Simulation summary

rev-vdW-DF2 gives C₂H₂ on Si/Ir(111) at an Si precoverage of 16.5 atoms/nm² (1.03 nm² surface supercell) (remark: this method missed its lab check on clean surfaces; the surface itself rearranges; the layer has a lower arrangement that the search missed; the layer is metastable) an E_ads (negative if bound) of -3.37 eV and a ΔE_ads relative to the clean surface (positive = weaker adsorption) of -0.31 eV.
rev-vdW-DF2//r2SCAN+rVV10 gives atomic O adsorbed on amorphous Si2N2O with 1.7 NH2, 3.4 OH and 3.4 NH per nm² (0.85 adsorbates per nm²) (remark: not checked against measurements; one small patch, and a learned potential made the glass; the surface is metastable, as it has a lower form; a bond of the surface opens) an adsorption energy E_ads (negative = exothermic) of -3.69 eV and an adsorption energy with respect to 1/2 O₂(g) of -0.61 eV.
r2SCAN+rVV10//rev-vdW-DF2 gives MoCp(CO)2(NO) adsorbed on Mo(110) precovered with 1.1 (Cp) per nm² (1.75 nm² surface supercell) (remark: the same calculation in rev-vdW-DF2 missed its lab check on clean surfaces; it may split as it lands) an E_ads (negative if bound) of -6.87 eV.
rev-vdW-DF2//r2SCAN+rVV10 gives Se(SiMe3)2 adsorbed on hydroxylated α-Al2O3(0001), with 15.3 bridging OH per nm² (molecularly adsorbed at 0.73 per nm²) (remark: not checked against measurements) an adsorption energy E_ads (negative = exothermic) of -0.80 eV.
r2SCAN+rVV10//rev-vdW-DF2 gives CH₃Br adsorbed on Si-terminated t-MoSi₂(112) (remark: the same calculation in rev-vdW-DF2 missed its lab check) an E_ads (negative if bound) of -0.48 eV and a formation energy taking CH₄(g), HBr(g) and H₂(g) as reference states of 0.37 eV.
rev-vdW-DF2//r2SCAN+rVV10 gives AlBr₃ adsorbate on the (101) surface of α-cristobalite SiO₂ with a single silanol coverage of 4.9 per nm² (molecularly adsorbed at 0.61 per nm²) (remark: the same calculation in r2SCAN+rVV10 missed its lab check; counts from the monomer, though the vapour can be largely dimers) an adsorption energy E_ads (negative = exothermic) of -1.48 eV.
r2SCAN+rVV10 predicts that TiCl₄ adsorbed at the bare (111) facet of Cu₂O (molecularly adsorbed at 0.81 per nm²) (remark: not checked against measurements; distant slab atoms move, so it may depend on the cell's size; the surface is metastable, as it has a lower form) has an adsorption energy E_ads (negative = exothermic) of -3.08 eV.
r2SCAN+rVV10 gives SiF4 adsorbed on Si(100)-(2×1), with one OH and one H on each dimer, and every OH on the same side of the row (coverage 0.85 per nm², intact) (remark: not checked against measurements) an adsorption energy E_ads (negative = exothermic) of -0.43 eV.
RPBE-D3//r2SCAN+rVV10 predicts that HfBr₄/β-Si₃N₄(0001) with 6.0 NH₂ and 6.0 NH per nm² (molecularly adsorbed at 0.67 per nm²) (remark: not checked against measurements) has an adsorption energy E_ads (negative = exothermic) of -1.21 eV.
HSE06-D3//r2SCAN+rVV10 gives atomic F adsorbed on hydroxylated β-Ga2O3(010), with 5.8 terminal OH and 5.8 bridging OH per nm² (0.73 adsorbates per nm²) (remark: not checked against measurements; a bond of the surface opens) an adsorption energy E_ads (negative = exothermic) of -1.85 eV and an adsorption energy with respect to 1/2 F₂(g) of -1.08 eV.
RPBE//rev-vdW-DF2 predicts that C6H6 adsorbed on Al-terminated γ-TiAl(110) (remark: the same calculation in rev-vdW-DF2 missed its lab check) has an E_ads (negative if bound) of 0.19 eV and an E_f (vs. CH₄(g), H₂(g)) of 7.19 eV.
optB88-vdW//rev-vdW-DF2 gives adsorbed CH₃CHNCH₃ on Ru(101̄1) (remark: the same calculation in rev-vdW-DF2 missed its lab check) an E_ads (negative if bound) of -2.15 eV and a formation energy taking CH₄(g), NH₃(g) and H₂(g) as reference states of 1.26 eV.